According to TM, the (100) face of BaNiSi [P4/nmm] (6.0 Å film) has a work function of 2.7 eV.
According to r²SCAN+rVV10, the (110) face of Sc₅CoAg₄ [P4/mmm] (9.2 Å film) has a work function of 3.7 eV.
At the DFT (r2SCAN) level, a (11-20) film of Ba₆Pd₂Zn (about 8 Å thick (on the ordered crystal's own axes), with Ca for the outermost Ba) shows a work function of 2.5 eV.
At the DFT (PBEsol) level, the (311) surface of Mg2Si [Fm-3m] (22.9 Å film) shows a work function of 3.7 eV.
At the hybrid DFT (HSE06) level, a (110) film of Nb2IrPd (about 8 Å thick, with Ti for the outermost Nb) shows a work function of 4.1 eV.
At the mBEEF level, the (010) face of Ta₂NbP [Cmcm] (14.4 Å film) shows a work function of 4.4 eV.
At the DFT (r2SCAN) level, the (010) face of TiNi₅ [Cmmm] (5.3 Å film) shows a work function of 4.5 eV.
At the HISS level, the (112̄0) face of Ru₃Ni [P6̄m2] (6.7 Å film) shows a work function of 4.4 eV.
At the WC level, the (001) surface of TaSi [P213] (10.0 Å film) shows a work function of 4.2 eV.
According to DFT (r2SCAN), the (001) surface of Ag3Al [C2/c] (7.0 Å film) has a work function of 4.6 eV.
At the AM05 level, the (010) face of Y₂PdCuAl₄ [Amm2] (6.4 Å film) shows a work function of 3.6 eV.
According to hybrid DFT (HSE06), the (110) surface of Sc2HfGa [P4/mmm] (9.0 Å film) has a work function of 3.6 eV.
At the DFT (PBEsol) level, the (010) surface of WHg2TlF6 [Immm] (7.8 Å film) shows a work function of 3.7 eV.
At the DFT (PBEsol) level, the (100) surface of Ba2PtPd [P21/m] (17.1 Å film) shows a work function of 2.7 eV.
According to hybrid DFT (HSE06), the (110) face of V₂Sn [I4/mmm] (6.9 Å film) has a work function of 4.6 eV.
At the hybrid DFT (HSE06) level, a (11-20) film of Y₄PdCu₂Zn (about 7 Å thick ({110} on the underlying cubic axes), with Li for the outermost Cu) (remark: doubtful) shows a work function of 3.5 eV.
At the TASK level, the (110) face of TiRu₂Ge [Fm3̄m] (4.3 Å film) shows a work function of 4.0 eV.
At the DFT (r2SCAN) level, a (10-10) film of Zr₃C₂N (about 8 Å thick ({211} on the underlying cubic axes)) shows a work function of 4.1 eV.
At the DFT (r2SCAN) level, the (100) face of Au₅Cu [Cmmm] (9.8 Å film) shows a work function of 4.9 eV.
According to DFT (r2SCAN), a (001) film of AgNiO2 (about 7 Å thick (on the ordered crystal's own axes), with Cu for the outermost Ag) has a work function of 5.3 eV.
According to hybrid DFT (HSE06), the (110) face of HfZr₄Zn₅ [P4/mmm] (9.3 Å film) has a work function of 4.1 eV.
At the DFT (r2SCAN) level, the (112̄0) face of BaCaAs₂ [P6̄m2] (14.2 Å film) (remark: doubtful) shows a work function of 2.7 eV.
According to r²SCAN+D3(BJ)-ATM, the (101) face of Rh₅Zn [P4/mmm] (7.8 Å film) has a work function of 4.5 eV.
According to DFT (PBEsol), the (010) surface of TaWSi [Ima2] (12.0 Å film) has a work function of 4.0 eV.